Calculated properties

formula, symmetry, system, theory, result
Pd8Pt2Rh, "C2/m, #12", "(001) facet, d_slab = 11.8 Å", SOGGA, density of states within about 0.2 eV of the Fermi level 2.084 states/eV per atom
MnPdS2, R-3m, "(11-20) surface, 6.2 Å film", GGA-PBEsol, density of states within about 0.2 eV of the Fermi level 0.580 states/eV per atom; spin polarisation near the Fermi level -32.33 %; largest spin moment on one atom 2.541 μB
Co2RhHf3, "Cmmm, #65", "(010) facet, d_slab = 13.4 Å", GGA-PBEsol, density of states within about 0.2 eV of the Fermi level 0.873 states/eV per atom
SnZn2Mg3, "P4/mmm, #123", "(110) facet, d_slab = 7.0 Å", r²SCAN, density of states within about 0.2 eV of the Fermi level 0.349 states/eV per atom